DFT-r2SCAN run on Sr2CaReO6 in P21/c (remark: the magnetic order is undecided) finished: magnetization M = 0.10 μ_B/atom
r2SCAN+rVV10 run on monoclinic NaMg3InTe5 in P21 finished: magnetization M = 0.00 μ_B/atom